Simulation summary

formula  symmetry  case  theory  remark  result
Li2SbNbO6  R-3, rhombohedral  +2% strain along [11-20], no Poisson relaxation  DFT-r2SCAN  doubtful: it includes the strain energy of another functional's geometry  E_strain 4.195 meV/atom
Cr3Se4  -  freestanding sheet, uniaxial strain εxx = -1%, x ∥ shortest lattice vector  DFT (LDA)  -  vacuum work function 5.12 eV
WMo3S8  Pm, monoclinic  -  LDA+SOC  -  DOS within ~0.4 eV of EF 0.322 states/eV per atom
MgHgZnTe3  P3m1, trigonal  -  SevenNet-l3i5 (machine-learned potential)  -  lowest zone-centre optic mode frequency (negative when imaginary) -47.23 cm-1
FePtPdNi  Cmmm, orthorhombic  +1.5% biaxial strain in (001), no Poisson relaxation  DFT-PBE  -  mean NN distance 2.626 Å; minimum first-shell distance around Ni 2.580 Å; longest Ni–X distance (X = first-shell neighbor) 2.858 Å
ScHf3Al12  P4mm  -3% uniaxial strain along [001]  DFT-r2SCAN  -  DOS within ~0.4 eV of EF 0.283 states/eV per atom
Ba4Hf3ZrS12  P-1, triclinic  under uniaxial strain of -1% in the [001] direction  DFT-r2SCAN  -  mean atomic volume 24.6 Å³ per atom
Ge3C2Si  P63/mmc  -  DFT-PBEsol  doubtful  lowest zone-centre optic mode frequency (negative when imaginary) -58.92 cm-1
InAlN2  P3m1, trigonal  -  SevenNet-l3i5+D3(BJ) (machine-learned potential)  -  mean atomic volume 13.0 Å³ per atom
W6MoN7  Cm, monoclinic  +1% strain along [010], no Poisson relaxation  DFT-PBE  -  DOS within ~0.4 eV of EF 0.537 states/eV per atom; E_strain 1.986 meV/atom; σ (uniaxial, tension positive) 6.075 GPa
ScYN2  P3m1, trigonal  -  DFT-PBEsol  -  average electron effective mass 0.68 m0
AlBNP  Pmm2, orthorhombic  -  DFT-PBEsol  -  ρ_calc 3.102 g/cm³; mean NN distance 1.787 Å; cell parameter a 2.750 Å; unit-cell parameter b 3.381 Å; c-axis length 4.765 Å; average P-site bond length (2 nearest neighbors) 2.015 Å